We ran r2SCAN+U on Mn<sub>3</sub>OF<sub>8</sub> [P-1, #2] and found that its cell volume per atom is 12 Å^3/atom.
We ran r2SCAN on Ti3CrB4 [Pm] and found that its cell volume per atom is 10 Å^3/atom.
We ran r2SCAN on Li<sub>3</sub>InRh<sub>2</sub>O<sub>6</sub> [C2/m, #12] and found that its cell volume per atom is 10 Å^3/atom.
We ran r2SCAN on Y2(SeO4)3 [R-3c] and found that its cell volume per atom is 19 Å^3/atom.
We ran r2SCAN+rVV10 on LaZrSe<sub>3</sub> [Cmcm, #63] and found that its cell volume per atom is 25 Å^3/atom.
When K<sub>3</sub>ErSc<sub>2</sub>Te<sub>6</sub> [C2/m, #12] is calculated with r2SCAN+rVV10, the cell volume per atom is 33 Å^3/atom.
We ran r2SCAN+rVV10 on C13H17FO3S [P21] and found that its cell volume per atom is 9 Å^3/atom.
When VF5 [Pnma] is calculated with r2SCAN+rVV10, the cell volume per atom is 14 Å^3/atom.
We ran r2SCAN on Ni<sub>2</sub>As [P4/nmm, #129] and found that its cell volume per atom is 12 Å^3/atom.
When La<sub>2</sub>CuTe<sub>4</sub> [P2<sub>1</sub>, #4] is calculated with r2SCAN+rVV10, the cell volume per atom is 30 Å^3/atom.
We ran r2SCAN on LaAuAs [P6<sub>3</sub>/mmc, #194] and found that its cell volume per atom is 24 Å^3/atom.
We ran r2SCAN on TiNb8 [I4/mmm] and found that its cell volume per atom is 18 Å^3/atom.